Compound & Space group & Case & Theory & Remark & Result \\
\hline
CsC2O2 & C2/m, no. 12 & - & DD-RSH-CAM & - & theoretical band gap E_g 6.23 eV \\
Ga5AlN6 & C222, no. 21 & - & DFT-PBEsol & - & ε(0) 10.1 \\
VFe2ScN & P4/mmm, no. 123 & - & hybrid DFT (HSE06) & doubtful & ΔE_f -0.29 eV per atom \\
TaWGeSi3 & P4mm, no. 99 & +0.8% equibiaxial strain in (100) & PET-MAD-S 1.6 (machine-learned potential) & - & average volume per atom 14.4 Å³/atom \\
Nb2IrPt5 & I4/mmm, no. 139 & - & DFT-PBEsol & - & average DOS within approximately ±0.2 eV of the Fermi level 0.961 states/eV per atom \\
KSc2NbO6 & R3, no. 146 & - & hybrid DFT (HSE06) & - & theoretical band gap E_g 5.06 eV \\
Pb5S4Se & R3m, no. 160 & - & optB88-vdW & doubtful: it includes the strain energy of another functional's geometry & ΔE_f -0.55 eV per atom \\
MgPtSi & P4/nmm, no. 129 & in the unit cell of MgNiSi & OFR2 & - & average DOS within approximately ±0.2 eV of the Fermi level 0.361 states/eV per atom \\